DFT results

Calculations on vacant O site in amorphous InGaZnO₄ (3 K/ps quench) (168-atom sample no. 3, Fermi level at the conduction band minimum, against ½O2) with DFT-HSE06 (remark: a learned potential made the glass; not checked against measurements) yield a formation energy at the most stable site in charge state +2 of 2.12 eV and a formation energy at the most stable site in charge state 0 of 2.42 eV.